When Al3CuPt4 [P4/mmm, no. 123] is calculated with HSE06 (remark: doubtful: it includes the strain energy of another functional's geometry), the formation energy is -1.0 eV/atom.
When Ta4Nb2Mo5W [I4/mmm] is calculated with PET-OMat-S (machine-learned potential), the formation energy is -0.1 eV/atom.
When Li2SnS3 [Imm2] is calculated with PBEsol, the formation energy is -0.9 eV/atom.
We ran MACE-MPA-0 (machine-learned potential) on TiZrOSe [P-6m2, no. 187] and found that its formation energy is -1.7 eV/atom.
When PdCs2H4 [I4/mmm, no. 139] is calculated with SevenNet-l3i5 (machine-learned potential), the formation energy is -0.3 eV/atom.
When InB4P5 [Imm2] is calculated with PBEsol, the formation energy is -0.2 eV/atom.
We ran r²SCAN on In3Ti2Hf [P-3m1, no. 164] and found that its formation energy is -0.1 eV/atom.
When GaAu3Ca2 [Cm, no. 8] is calculated with PBEsol, the formation energy is -0.7 eV/atom.